At the PET-OMat-S (machine-learned potential) level, In substituting for Ca in Pd5CaSe (space group P4/mmm) (1 in 4) shows a substitution energy of 0.40 eV.

At the revPBE level, a Hg atom occupying an Al lattice site in InGa2AlO6 (space group R3) (1 in 4) (remark: doubtful: it includes the strain energy of another functional's geometry) shows a substitution energy of 7.88 eV.

At the rSCAN level, an Ag atom occupying a Cd lattice site in pseudocubic cadmium indium selenide (1 in 4) (remark: doubtful: it includes the strain energy of another functional's geometry) shows a substitution energy of 2.02 eV.

According to GGA-PBE, a Zr atom occupying a vanadium lattice site in tetragonal lanthanum vanadate (space group I41/amd) (1 in 6) (remark: doubtful) has a substitution energy of 1.40 eV.

At the PBE+D4 level, I substituting for Br in Cs2ClBr (space group R-3m) (1 in 7) (remark: doubtful: it includes the strain energy of another functional's geometry) shows a substitution energy of 0.45 eV.

According to PET-OMat-S (machine-learned potential), a Hf atom occupying a Ti lattice site (site 4 of 4) in Ti6TaVC4 (space group Cm) (1 in 12) has a substitution energy of 0.16 eV.

According to r²SCAN, a Ta atom occupying a Zr lattice site in Hf3ZrN4 (space group P4/mmm) (1 in 4) has a substitution energy of 1.89 eV.

At the LDA level, Bi substituting for Sn in TiSnS4 (space group P3m1) (1 in 4) (remark: doubtful: it includes the strain energy of another functional's geometry) shows a substitution energy of 1.66 eV.

According to PET-OMat-S (machine-learned potential), a Sr atom occupying an Y lattice site in LaYAl2O6 (space group R32) (1 in 4) has a substitution energy of 2.31 eV.

According to GGA-PBE, a Bi atom occupying a Re lattice site in MoReS2Te2 (space group Imm2) (1 in 4) has a substitution energy of 2.13 eV.

According to GGA-PBE, an Ag atom occupying a Li lattice site in B1 lithium chloride (1 in 27) (remark: doubtful: it includes the strain energy of another functional's geometry) has a substitution energy of 3.06 eV.

At the PBE+D3(BJ) level, an Al atom occupying a Sn lattice site in zincblende tin carbide (1 in 16) (remark: doubtful: it includes the strain energy of another functional's geometry) shows a substitution energy of -0.64 eV.

At the MACE-MPA-0 (machine-learned potential) level, an As atom occupying a Se lattice site in SnSSe (space group P-3m1) (1 in 8) (remark: doubtful: it includes the strain energy of another functional's geometry) shows a substitution energy of 1.41 eV.

At the PET-OMat-S (machine-learned potential) level, a Hg atom occupying a Na lattice site (site 3 of 3) in Na3BiO4 (space group P2/c) (1 in 12) shows a substitution energy of 2.67 eV.

At the PET-OMat-S (machine-learned potential) level, a Sb atom occupying a Ge lattice site in GeSi3C3Sn (space group P3m1) (1 in 4) shows a substitution energy of 1.14 eV.

At the GGA-PBEsol level, a P atom occupying a Ge lattice site in SiGe (space group P3m1) (1 in 18) (remark: doubtful) shows a substitution energy of 0.14 eV.

At the GGA-PBEsol level, a B atom occupying a Si lattice site (site 1 of 2) in HfSnSi2O8 (space group I-4m2) (1 in 6) shows a substitution energy of 3.86 eV.

At the PET-OMat-S (machine-learned potential) level, a Ga atom occupying an Al lattice site (site 5 of 5) in WMoAl10 (space group P312) (1 in 30) shows a substitution energy of 0.28 eV.

At the GGA-PBE level, a Ga atom occupying a Ge lattice site in SiGeO4 (space group Pnc2) (1 in 4) shows a substitution energy of 1.09 eV.

At the GGA-PBE level, an Au atom occupying a Ni lattice site in Hf2PtNiGe2 (space group P-4m2) (1 in 4) shows a substitution energy of 1.23 eV.

According to LDA, a Bi atom occupying a Te lattice site in Mo2S3Te (space group P3m1) (1 in 4) (remark: doubtful: it includes the strain energy of another functional's geometry) has a substitution energy of 1.14 eV.

According to r2SCAN+D3(BJ), a Sb atom occupying a Se lattice site (site 6 of 6) in SnPt3S2Se6 (space group P3m1) (1 in 24) has a substitution energy of 0.36 eV.

At the LDA level, a P atom occupying a C lattice site in Zr2AlC MAX phase (space group P63/mmc) (1 in 8) (remark: doubtful: it includes the strain energy of another functional's geometry) shows a substitution energy of -0.08 eV.

At the GGA-PBE level, W substituting for Al in α-Al2O3 (space group R-3c) (1 in 16) shows a substitution energy of 6.77 eV.

At the GGA-PBE level, F substituting for O (site 2 of 5) in B-type Sc2O3 (space group C2/m) (1 in 18) shows a substitution energy of 0.64 eV.

According to PET-OMat-S (machine-learned potential), a P atom occupying a Te lattice site (site 1 of 6) in a sheet of BiSb3Te6 (1 in 12) has a substitution energy of 1.14 eV.

At the r2SCAN+rVV10 level, Zn substituting for B in BN (space group F-43m) (1 in 27) shows a substitution energy of 7.30 eV.

At the r²SCAN level, a Si atom occupying a Sn lattice site (site 2 of 2) in HfSn3O8 (space group C222) (1 in 12) shows a substitution energy of -1.68 eV.

At the PET-MAD-S 1.6 (machine-learned potential) level, a B atom occupying a C lattice site (next to 3 Si and 1 Sn) in GeSi2C2Sn (space group P3m1) (1 in 8) shows a substitution energy of -0.95 eV.

According to GGA-PBE, a Mg atom occupying an Au lattice site in K3Au3Sb2 (space group R-3m) (1 in 12) (remark: doubtful) has a substitution energy of 0.16 eV.

According to GGA-PBEsol, a Sn atom occupying an Al lattice site (site 1 of 3) in InAl3O6 (space group R3) (1 in 12) (remark: doubtful) has a substitution energy of 6.02 eV.

According to optB88-vdW, a Bi atom occupying a Zn lattice site in Li3Zn (space group Fm-3m) (1 in 8) has a substitution energy of -1.53 eV.